Calculated properties

At the MACE-MPA-0 (machine-learned potential) level, MgCdSn2O6 (space group Pm) shows a bulk modulus K of 100 GPa. According to PBEsol, Fr2BaCl4 (space group No. 139) has a mean atomic volume of 43.4 Å3/atom. According to rVV10, ZrSn2Se6 (space group No. 148) has a mean atomic volume of 27.0 Å3/atom. At the r2SCAN+D4 level, ordered Mg0.2Cd0.8Se0.6S0.4 (space group No. 5) (remark: doubtful: it includes the strain energy of another functional's geometry) shows an E_form of -0.93 eV per atom. According to PBEsol+U, Mg4MnSe2Te3 (space group No. 44) (remark: not the ground state) has a magnetization M of 0.50 μ_B/atom. At the MACE-MPA-0 (machine-learned potential) level, Sc2ZnAl3 (space group No. 25) shows a Hill-averaged shear modulus GH of 67.11 GPa, an isotropic Young's modulus in the Voigt–Reuss–Hill (VRH) scheme of 156.2 GPa, a VRH Poisson's ratio of 0.164, an aggregate compressional wave velocity VP of 6.800 km s⁻¹, a polycrystalline transverse sound velocity of 4.311 km s⁻¹ and a θD from the mean sound velocity of 537.6 K. At the BLYP level, CaAg2Sn3 (space group P6/mmm) shows a mean atomic volume of 28.9 Å3/atom. At the PBEsol level, half-Heusler ErPtSb shows a cell parameter a of 6.522 Å, a crystallographic density Dx of 11.59 g cm⁻³ and an average distance from each atom to its closest neighbor of 2.824 Å.